r2SCAN meta-GGA predicts that ZnS(110) contacted by YIn has an interface energy of -1.59 J/m².
r2SCAN meta-GGA predicts that AlGaN2(10-10) contacted by Ti4P3 has an interface energy of 1.17 J/m².
r2SCAN meta-GGA gives InAs(001) contacted by ZrNi2Ga an interface energy of 0.44 J/m².
r2SCAN meta-GGA gives AlN(0001) contacted by LaSi2 an interface energy of 1.59 J/m².
r2SCAN meta-GGA predicts that GaN(10-10) contacted by Ba has an interface energy of 0.30 J/m².
r2SCAN meta-GGA gives Si(001) contacted by AgZn an interface energy of 0.92 J/m².
r2SCAN meta-GGA predicts that VSb2 on Ge(110) has an interface energy of 0.92 J/m².
r2SCAN meta-GGA gives SiGe(001) contacted by ReSi an interface energy of 1.21 J/m².